Computed values

We ran DD-PBE0 on HSE06 geometries on the Si_{Hf}-C_{O} associate in monoclinic HfO2 (charge +1, spin 1/2, on the O site with 4 Hf at a mean 2.20 Å, about C1 symmetry, nucleus: Hf with 7 O at 2.01 to 2.37 Å, 3.37 Å from the atom with the most spin) (remark: this charge is never the stable one; the isotropic part lacks core polarization) and found that its isotropic component of the ¹⁷⁷Hf hyperfine tensor is 10.3 MHz and its axial part (A∥ − A_iso)/2 of the ¹⁷⁷Hf hyperfine tensor is 1.54 MHz.